Calculated properties

r2SCAN predicts that Co1 Nb1 Ni3 Rh1 (R3m, #160) (remark: not the ground state) has a density of states within about 0.4 eV of the Fermi energy of 0.901 states/eV per atom, a spin polarization around the Fermi energy of -43.15 %, a highest zone-center phonon frequency of the computed cell of 413.3 1/cm, a max. atomic spin moment ms of 1.740 μB and an E_mix (ref. NbRhNi₄ and NbRhCo₄, both F4̄3m) of 16.08 meV atom⁻¹. PBEsol gives Li2 Na1 S9 (Imm2, #44) a density of states within about 0.4 eV of the Fermi energy of 0.223 states/eV per atom and a highest zone-center phonon frequency of the computed cell of 547.9 1/cm. TM gives Ti4TaWAl6 (C2/m) a density of states within about 0.4 eV of the Fermi energy of 0.664 states/eV per atom. MS0 gives Ge5 Sb3 (Pm3̄m, #221) a density of states within about 0.4 eV of the Fermi energy of 0.473 states/eV per atom. vdW-DF2 predicts that Ba2 In3 Si1 (Amm2, #38) has a density of states within about 0.4 eV of the Fermi energy of 0.718 states/eV per atom. optPBE-vdW predicts that Au4 Hf1 Zn1 (P1̄, #2) has a density of states within about 0.4 eV of the Fermi energy of 0.334 states/eV per atom. r2SCAN predicts that Al2Ge2Se3S (Fmm2) has a density of states within about 0.4 eV of the Fermi energy of 0.195 states/eV per atom and a highest zone-center phonon frequency of the computed cell of 464.4 1/cm. HSE06 gives Ba2 Ca1 Eu1 Mg2 (I4/mmm, #139) (remark: not the ground state) a density of states within about 0.4 eV of the Fermi energy of 0.896 states/eV per atom, a spin polarization around the Fermi energy of -1.03 % and a max. atomic spin moment ms of 7.109 μB. PBEsol predicts that ordered Sr₀.₅Ca₀.₅YAu₂Zn₂ (C2/m, #12) (+2.4% biaxial strain in the (001) plane) (remark: doubtful: the average over energy may be far from the value at the Fermi level itself, and can even change the other way) has a density of states within about 0.4 eV of the Fermi energy of 0.621 states/eV per atom. r2SCAN+rVV10 gives Ga2 Mn4 Ta1 V1 (I4/mmm, #139) (remark: doubtful) a density of states within about 0.4 eV of the Fermi energy of 0.458 states/eV per atom, a spin polarization around the Fermi energy of 21.87 % and a max. atomic spin moment ms of 3.067 μB. r2SCAN+D3(BJ)-ATM gives Cu2 Ge1 S3 (Imm2, #44) a density of states within about 0.4 eV of the Fermi energy of 0.103 states/eV per atom. PBEsol gives Ag1 Au1 Zn1 Zr1 (Imm2, #44) a density of states within about 0.4 eV of the Fermi energy of 0.398 states/eV per atom and a highest zone-center phonon frequency of the computed cell of 197.1 1/cm. MS0 predicts that Ag8 Sc1 Zr1 (P4/m, #83) has a density of states within about 0.4 eV of the Fermi energy of 0.247 states/eV per atom and an E_mix (ref. ZrAg₄ and ScAg₄, both I4/m) of -9.290 meV atom⁻¹. PBEsol predicts that In1 La1 Mg1 Zn2 (F222, #22) has a density of states within about 0.4 eV of the Fermi energy of 0.599 states/eV per atom. WC gives ZrTi5C6 (P4/mmm) a density of states within about 0.4 eV of the Fermi energy of 0.166 states/eV per atom. PBEsol gives Sc2TiIr3 (P2/m) a density of states within about 0.4 eV of the Fermi energy of 0.562 states/eV per atom and a highest zone-center phonon frequency of the computed cell of 302.2 1/cm. r2SCAN gives Au1 Cu1 Sc10 (I4/mmm, #139) (remark: doubtful: two programs disagree under PBEsol) a density of states within about 0.4 eV of the Fermi energy of 0.993 states/eV per atom and a max. atomic spin moment ms of 0.867 μB. PBEsol predicts that Hf1 P6 Sc3 Ta2 (C2/m, #12) (on the lattice of Sc3HfZr2P6) has a density of states within about 0.4 eV of the Fermi energy of 0.399 states/eV per atom. r2SCAN+SOC gives HfMoGe (Pnma) (+3% biaxial strain in the (100) plane) a density of states within about 0.4 eV of the Fermi energy of 0.433 states/eV per atom. HSE06 gives Ag3 Au3 Pt2 (Fmmm, #69) a density of states within about 0.4 eV of the Fermi energy of 0.258 states/eV per atom, an arithmetic mean of the Voigt and Reuss shear moduli of 41.42 GPa, an E_Hill of 113.6 GPa, a highest zone-center phonon frequency of the computed cell of 176.7 1/cm, a polycrystalline Poisson's ratio ν (Hill average) of 0.372 and a longitudinal acoustic velocity (polycrystalline average) of 3.552 km/s. AM05 gives Co1 In2 Y1 (Cmcm, #63) a density of states within about 0.4 eV of the Fermi energy of 0.843 states/eV per atom. rVV10 gives Mg3Cu2ZnO6 (Pm) a density of states within about 0.4 eV of the Fermi energy of 0.154 states/eV per atom. HSE06 gives ordered Sr₂.₅Ca₀.₅Ag₂Hg (C2/m, #12) (on the lattice of Sr5CaAg4Zn2) a density of states within about 0.4 eV of the Fermi energy of 0.669 states/eV per atom. HSE06 gives ordered ScTe₁.₇₅Se₀.₂₅ (Cm, #8) a density of states within about 0.4 eV of the Fermi energy of 0.230 states/eV per atom. OFR2 predicts that Ga1 Hf1 Rh2 (I4/mmm, #139) has a density of states within about 0.4 eV of the Fermi energy of 0.567 states/eV per atom. optB88-vdW gives LuIrCoIn (Imm2) a density of states within about 0.4 eV of the Fermi energy of 0.537 states/eV per atom. HSEsol predicts that Hf4Ta4Se3S (I4mm) has a density of states within about 0.4 eV of the Fermi energy of 0.398 states/eV per atom. PBEsol gives Ru (Fm3̄m, #225) a density of states within about 0.4 eV of the Fermi energy of 1.069 states/eV per atom, an arithmetic mean of the Voigt and Reuss shear moduli of 205.2 GPa, an E_Hill of 513.4 GPa, an elastic constant C11 of 521.0 GPa, an elastic constant C12 of 255.3 GPa and an elastic constant C44 of 274.5 GPa. In the lab, Ru (P63/mmc) shows a Young's modulus of 411.88 GPa. In the lab, Ru (hcp, P63/mmc) shows a shear modulus of 171 GPa (298 K, approximate). PBEsol gives ordered Sn₂.₅Ge₀.₅C₂ (Imm2, #44) a density of states within about 0.4 eV of the Fermi energy of 0.138 states/eV per atom and a highest zone-center phonon frequency of the computed cell of 590.6 1/cm. rVV10 predicts that C6 V1 Zr5 (P3̄m1, #164) (on the lattice of Ta5VC6) has a density of states within about 0.4 eV of the Fermi energy of 0.256 states/eV per atom. HSE06 predicts that Rh10 Sc1 Zr1 (C2/m, #12) has a density of states within about 0.4 eV of the Fermi energy of 0.760 states/eV per atom and an E_mix (ref. ZrRh₅ and ScRh₅, both Cmmm) of 1.595 meV atom⁻¹. HSE06 gives Pt1 Ru3 (Pm3̄m, #221) a density of states within about 0.4 eV of the Fermi energy of 0.727 states/eV per atom.